{"compound": "Ga3AlP4", "space_group": "P-43m", "system": "vanadium dopant on a Ga site, an ordered alloy", "method": "HSE06 hybrid DFT", "distance from the V atom to its nearest neighbour, P (charge -1) [Å]": 2.41, "displacement of the V atom from the lattice site (charge -1) [Å]": 0.13}
{"compound": "GaAl3P4", "space_group": "P-43m", "system": "vanadium (V, which isn't a vacancy) on Ga's site, an ordered alloy", "method": "HSE06 hybrid DFT", "distance from the V atom to its nearest neighbour, P (charge -1) [Å]": 2.43, "displacement of the V atom from the lattice site (charge -1) [Å]": 0.10}